DFT results

Formula & Case & Method & Remark & Segregation energy at the most stable site, relative to an interstitial site in bulk CuAl₂ (negative = favourable) [eV] \\
\hline
interstitial H at the metastable form of the Σ5 (310)[001] symmetric tilt grain boundary in θ-CuAl2 & one solute atom per 0.91 nm² & r²SCAN & not checked against measurements; a lower structure may exist & -0.27 \\